Calculated properties

BaCoNiP2 (barium cobalt nickel phosphide) (I-4m2) by DFT-r2SCAN => shortest Co–P bond length 2.23 Å, shortest Ni–P bond length 2.23 Å, shortest Ba–P bond length 3.33 Å
intermetallic BaPdZnSn2 (P4/nmm) by DFT-r2SCAN => cell volume per atom 25.0 Å^3/atom
RbAg(NO3)2 (P21/c) by DFT-r2SCAN => K/μ 2.50, longitudinal wave velocity 3.27 km/s, transverse elastic wave velocity v_t 1.67 km/s, Debye-averaged speed of sound 1.87 km/s, characteristic Debye temperature Θ 228 K, minimum lattice thermal conductivity 0.62 W m⁻¹ K⁻¹
Pr3TiSb5 (praseodymium titanium antimonide) (P63/mcm) by r2SCAN+rVV10 => λ at the reflectance dip 520 nm, dip reflectance 47 %
Cs8HBr4Cl3 (R-3m) by r2SCAN+rVV10 => Cl 3p electron count per atom (filled states) 5.8, barycentre of the filled part of the Cl 3p band referenced to the valence band edge E_v -2.53 eV
NaBa4Sb3O (I4/mcm) by r2SCAN+rVV10 => heat of formation -1.56 eV atom⁻¹
PdGe3Te4 (Imm2) by r2SCAN+rVV10 => ε_2 at 3 eV excluding the intraband (Drude) term 13, ε_2 at 5 eV excluding the intraband (Drude) term 3.4
Tl2VF5 (thallium vanadium fluoride) (C2/c) by r2SCAN+U => m_e* 19.00 mₑ
intermetallic Ta5Mn (C2/m) by DFT-r2SCAN => Ta 5d electron count per atom (filled states) 4.0, tantalum 5d band centre (filled states only, Fermi level at zero) -1.98 eV, Mn 3d electron count per atom (filled states) 5.9, manganese 3d band centre (filled states only, Fermi level at zero) -1.54 eV
BaSnS2 (barium tin sulfide) (Pnma) by r2SCAN + SOC => spin splitting ΔE_VB 0.00 meV, valence-band linear Rashba/Dresselhaus spin-splitting coefficient 0.00 eV Å, conduction-band spin splitting 0.00 meV, conduction band spin splitting parameter α_c 0.00 eV Å
intermetallic CaY2In (P4/mmm) by DFT-r2SCAN => ε_2 at 3 eV excluding the intraband (Drude) term 7.3, ε_2 at 5 eV excluding the intraband (Drude) term 8.6
CaLaMg4Ir2 (Amm2) by DFT-r2SCAN => width of the hyperbolic frequency range 0.00 eV, mean ε2 over 800–2500 nm (interband only, no Drude term) 34
intermetallic ScMg3Ag4 (P4/mmm) by DFT-r2SCAN => elastic constant C11 134 GPa, elastic constant C12 24.8 GPa, elastic constant C13 63.3 GPa, elastic constant C33 95.5 GPa, elastic constant C44 51.2 GPa, elastic constant C66 17.1 GPa
BaPdF5 (barium palladium fluoride) (C2/c) by DFT-r2SCAN (remark: elastically unstable) => ρ 5.45 g cm⁻³
intermetallic CrCo2Pt (P4/mmm) by DFT-r2SCAN => magnetic moment on the chromium atom 3.05 Bohr magnetons, magnetic moment on the cobalt atom -1.66 Bohr magnetons, magnetic moment on the platinum atom -0.08 Bohr magnetons
intermetallic Y2Rh2Au (P4/mbm) by DFT-r2SCAN => mean Y Bader volume 14.6 Å³, mean Rh Bader volume 22.5 Å³, mean Au Bader volume 26.2 Å³